Simulation summary

Crystal & Space group & System & Theory & Remark & Result \\
\hline
S2 Sb2 Se1 & R-3m & selenium-site vacancy & DD-RSH-CAM & further charges may be stable & transition level ε(2+/0) measured from the VBM 0.71 eV; transition level ε(2+/0) measured down from the CBM 0.05 eV \\
Mg1 Si1 Sr1 & Pnma & hydrogen interstitial & DD-RSH-CAM & further charges may be stable & transition level ε(+/−) measured from the VBM 0.03 eV; transition level ε(+/−) measured down from the CBM 0.24 eV \\
NaCuTiS3 & Pnma & Ho on Na's site & DD-RSH-CAM & further charges may be stable; 4f levels left out & transition level ε(2+/+) measured from the VBM 0.87 eV; transition level ε(2+/+) measured down from the CBM 0.36 eV \\
Ag3 S2 Sb1 Se2 & C2 & antimony on the silver site & DFT-HSE06 & further charges may be stable; From another starting structure this defect rearranged the whole cell, so a lower form exists, its energies are upper limits, and its levels may be wrong & transition level ε(2+/+) measured from the VBM 0.36 eV; transition level ε(2+/+) measured down from the CBM 0.72 eV; transition level ε(+/0) measured from the VBM 0.40 eV; donor ionization energy (+/0) 0.68 eV \\
cubic Sc2O3 & - & nitrogen incorporated on the oxygen sublattice & r²SCAN with HSE06 band edges & further charges may be stable & transition level ε(3+/2+) measured from the VBM 1.10 eV \\
baddeleyite-type HfO2 & - & carbon interstitial & r²SCAN with HSE06 band edges & further charges may be stable & transition level ε(+/0) measured from the VBM 3.61 eV \\
AgBiP2Se6 & R-3 & interstitial H & DFT-HSE06 & - & transition level ε(+/−) measured from the VBM 0.96 eV; transition level ε(+/−) measured down from the CBM 1.09 eV \\
marcasite-type OsTe2 & - & fluorine incorporated on the tellurium sublattice & DD-RSH-CAM & - & transition level ε(+/0) measured from the VBM 0.14 eV; donor ionization energy (+/0) 0.86 eV; acceptor ionization energy (0/−) 0.40 eV; transition level ε(0/−) measured down from the CBM 0.59 eV \\
O6 Pb1 Ti2 & C2/m & lead self-interstitial & r²SCAN with HSE06 band edges & further charges may be stable & transition level ε(+/0) measured from the VBM 2.21 eV \\
Hf1 O3 Sr1 & Pnma & fluorine incorporated on the oxygen sublattice, site 4c at 0.48 0.25 0.57 & r²SCAN with HSE06 band edges & further charges may be stable & transition level ε(+/−) measured from the VBM 5.83 eV; transition level ε(+/−) measured down from the CBM 0.03 eV \\
In1 Sc1 Se2 & R3m & praseodymium incorporated on the indium sublattice & DFT-HSE06 & further charges may be stable; 4f levels left out & transition level ε(2+/0) measured from the VBM 0.11 eV; transition level ε(2+/0) measured down from the CBM 0.29 eV \\
As2TeSe2 & C2/m & Te on As's site, site 4i at 0.12 0 0.43 & DFT-HSE06 & - & transition level ε(+/−) measured from the VBM 0.63 eV; transition level ε(+/−) measured down from the CBM 0.37 eV \\
Cu2 Hg1 S1 Se3 Si1 & Cm & selenium-site vacancy, site 2a at 0.64 0 0.21 & DD-RSH-CAM & - & transition level ε(2+/0) measured from the VBM 0.47 eV; transition level ε(2+/0) measured down from the CBM 0.97 eV; acceptor ionization energy (0/−) 1.26 eV; transition level ε(0/−) measured down from the CBM 0.18 eV \\
ordered AlSb0.25As0.75 & P-43m & antimony-site vacancy & DD-RSH-CAM & further charges may be stable & transition level ε(3+/+) measured from the VBM 0.11 eV; transition level ε(3+/+) measured down from the CBM 1.36 eV \\
Cd1 Ge1 O5 Pt1 & C2/c & oxygen self-interstitial & r²SCAN with HSE06 band edges & further charges may be stable & transition level ε(0/2−) measured from the VBM 0.40 eV \\
Bi3 O7 Sb1 & P-1 & tungsten incorporated on the antimony sublattice, site 1a at 0 0 0 & DD-RSH-CAM & - & transition level ε(+/0) measured from the VBM 3.07 eV; donor ionization energy (+/0) 1.11 eV; acceptor ionization energy (0/−) 3.72 eV; transition level ε(0/−) measured down from the CBM 0.46 eV \\
IrSbAs & P21/c & interstitial H & DFT-HSE06 & - & transition level ε(+/−) measured from the VBM 1.09 eV; transition level ε(+/−) measured down from the CBM 0.19 eV \\
ordered CdTe0.2S0.8 & I-4m2 & tellurium self-interstitial & DFT-HSE06 & - & transition level ε(2+/0) measured from the VBM 0.37 eV; transition level ε(2+/0) measured down from the CBM 1.01 eV \\
ordered Mg0.5Hg0.5Te & I-42d & mercury self-interstitial & r²SCAN+rVV10 with HSE06 band edges & further charges may be stable & transition level ε(2+/0) measured from the VBM 0.94 eV; transition level ε(2+/0) measured down from the CBM 0.69 eV \\
β-Li3TaO4 & - & tungsten incorporated on the tantalum sublattice & r²SCAN with HSE06 band edges & - & transition level ε(+/0) measured from the VBM 4.47 eV; donor ionization energy (+/0) 1.74 eV; acceptor ionization energy (0/−) 4.89 eV; transition level ε(0/−) measured down from the CBM 1.33 eV; transition level ε(−/2−) measured from the VBM 5.25 eV; transition level ε(−/2−) measured down from the CBM 0.97 eV \\
Ca7NbSi4O17F & Pc & O on F's site & DFT-HSE06 & - & transition level ε(+/0) measured from the VBM 1.32 eV; donor ionization energy (+/0) 4.26 eV; acceptor ionization energy (0/−) 1.73 eV; transition level ε(0/−) measured down from the CBM 3.86 eV \\
monoclinic ZrO2 & - & hydrogen–oxygen defect pair (H_i–O_i) & DFT-r2SCAN & - & transition level ε(3+/+) measured from the VBM 0.04 eV \\
B2 C2 Mg1 & Cmce & boron-site vacancy, site 8f at 0 0.09 0.22 & DFT-HSE06 & further charges may be stable & transition level ε(3+/2+) measured from the VBM 0.69 eV; transition level ε(3+/2+) measured down from the CBM 1.20 eV; transition level ε(2+/−) measured from the VBM 0.85 eV; transition level ε(2+/−) measured down from the CBM 1.04 eV; transition level ε(−/2−) measured from the VBM 1.56 eV; transition level ε(−/2−) measured down from the CBM 0.33 eV \\
Ba1 O3 Zn2 & Immm & aluminum incorporated on the zinc sublattice & r²SCAN with HSE06 band edges & further charges may be stable & transition level ε(+/0) measured from the VBM 3.14 eV \\
Cu3 O1 P1 Se3 & Cm & chromium incorporated on the copper sublattice, site 4b at 0.17 0.28 0.59 & DFT-HSE06 & - & transition level ε(+/0) measured from the VBM 0.58 eV; donor ionization energy (+/0) 0.69 eV \\
spinel Sn3N4 & Fd-3m & interstitial Sn & r²SCAN with HSE06 band edges & further charges may be stable & transition level ε(+/0) measured from the VBM 1.63 eV \\
Cu2 S3 Se1 Sn1 Zn1 & P1 & manganese incorporated on the tin sublattice & r²SCAN with HSE06 band edges & further charges may be stable & acceptor ionization energy (0/−) 0.70 eV; transition level ε(0/−) measured down from the CBM 0.46 eV \\
monoclinic GeP & - & phosphorus-site vacancy, site 4i at 0.34 0 0.95 & DFT-HSE06 & further charges may be stable & transition level ε(−/2−) measured from the VBM 0.98 eV; transition level ε(−/2−) measured down from the CBM 0.13 eV \\
As4 Cd1 Ga4 Se1 & R3m & lithium incorporated on the cadmium sublattice & DFT-HSE06 & - & acceptor ionization energy (0/−) 0.04 eV; transition level ε(0/−) measured down from the CBM 1.07 eV \\
Ba3 S5 Ti1 & I4/mcm & barium self-interstitial & DFT-HSE06 & further charges may be stable & transition level ε(2+/+) measured from the VBM 1.55 eV; transition level ε(2+/+) measured down from the CBM 0.65 eV \\
Bi3 La1 Mg3 & R-3 & zirconium incorporated on the lanthanum sublattice & DD-RSH-CAM & - & transition level ε(+/0) measured from the VBM 0.38 eV; donor ionization energy (+/0) 0.56 eV; acceptor ionization energy (0/−) 0.83 eV; transition level ε(0/−) measured down from the CBM 0.11 eV \\
As2 O1 Sr4 & I4/mmm & strontium self-interstitial & r²SCAN+rVV10 with HSE06 band edges & further charges may be stable & transition level ε(+/0) measured from the VBM 1.82 eV \\